PBEsol predicts that HfZrRu$_2$Bi$_2$ in P$\bar{4}$m2, #115 has a bulk modulus of 138 GPa.
r²SCAN+rVV10 predicts that NbCoPd in Imm2 has a volume of 14 Å³ per atom.
MACE-MPA-0 (machine-learned potential) gives AlB$_6$N$_4$P$_3$ in R3m, #160 (biaxial ε$_∥$ = -1.5%, (0001) plane) (remark: without LO-TO splitting) a highest zone-center phonon of 1090 cm⁻¹.
r²SCAN+D3(BJ)-ATM gives ZnGeO$_3$ ilmenite (remark: without LO-TO splitting) a highest zone-center phonon of 713 cm⁻¹.
HSE06 gives HfAlC2 in P4/mmm an elastic constant C13 of 105.4 GPa, an elastic constant C33 of 335.5 GPa, an elastic constant C44 of 73.65 GPa, a Poisson's ratio (Hill average) of 0.283, a longitudinal speed of sound in a polycrystal of 6.357 km/s and a transverse speed of sound in a polycrystal of 3.499 km/s.
PET-OMat-S (machine-learned potential) predicts that MnAlSn in Pnma (-1.6% biaxial strain in the (001) plane) (remark: without LO-TO splitting) has a highest zone-center phonon of 344 cm⁻¹.
HSE06 gives Ba$_2$InSbO$_6$ in Fm$\bar{3}$m, #225 a volume of 14 Å³ per atom.
r2SCAN gives Hf$_3$VP$_4$ in P3m1, #156 (remark: without LO-TO splitting) a highest zone-center phonon of 380 cm⁻¹.
PBEsol gives CaLaPdAg in Amm2, #38 a formation energy of -0.5 eV per atom.
HSE06 predicts that GdCuOSe in P4/nmm, #129 (under uniaxial strain of +2.25% in the [100] direction) (remark: without LO-TO splitting) has a highest zone-center phonon of 496 cm⁻¹.
Stillinger-Weber (force field) gives Hg3SSeTe in Imm2 a bulk modulus of 51 GPa.
GW (G₀W₀@r²SCAN) predicts that Al2NP in Pmn21 has a computed band gap of 1.5 eV.
PBEsol gives SrS$_3$ in Aea2, #41 (remark: without LO-TO splitting) a highest zone-center phonon of 470 cm⁻¹.
MACE-MPA-0 (machine-learned potential) gives CaInCl$_3$ in Cmcm, #63 a shear modulus (Hill average) of 6.89 GPa, a Young's modulus (Hill average) of 18.05 GPa, a Poisson's ratio (Hill average) of 0.310, a longitudinal speed of sound in a polycrystal of 2.941 km/s, a transverse speed of sound in a polycrystal of 1.542 km/s and an elastic Debye temperature of 165.3 K.
HSE12s+SOC predicts that SrAu$_5$Zn in I$\bar{4}$m2, #119 (remark: doubtful) has a density of states within about 0.2 eV of the Fermi level of 0.359 states/eV per atom.
r2SCAN predicts that In$_2$Al$_4$P$_3$Sb$_3$ in P3m1, #156 (constrained to the In$_2$Ga$_4$P$_3$Sb$_3$ lattice) has a lowest optical phonon at the zone centre (negative if imaginary) of 34.45 cm⁻¹.
r2SCAN predicts that InGaAlP3 in Cc has a volume of 22 Å³ per atom.
PBEsol gives Hf$_2$AuC in R3m, #160 a resistivity times mean free path, ρλ (in the basal plane) of 7.456 10⁻¹⁶ Ω m² and a resistivity times mean free path, ρλ (along c) of 19.15 10⁻¹⁶ Ω m².
r2SCAN gives ZrRhPdAu in Pmmm, #47 (under uniaxial strain of +1.6% in the [010] direction) a computed band gap of 0.0 eV.
r2SCAN predicts that LaIrSiC in P4/nmm, #129 has a density of states within about 0.2 eV of the Fermi level of 0.150 states/eV per atom.
SCAN gives InSeF in P6$_3$mc, #186 a hole mass (harmonic mean over directions) of 0.168 m_e.
GW (G₀W₀@r²SCAN) predicts that Na$_7$NbO$_6$ in R3, #146 has a computed band gap of 4.8 eV.
BEEF-vdW gives AgScS2 in P-4m2 a computed band gap of 1.9 eV.
HSE06 gives SrMgScPt$_2$ in I$\bar{4}$m2, #119 (constrained to the SrMgTiPt$_2$ lattice) a computed band gap of 0.0 eV.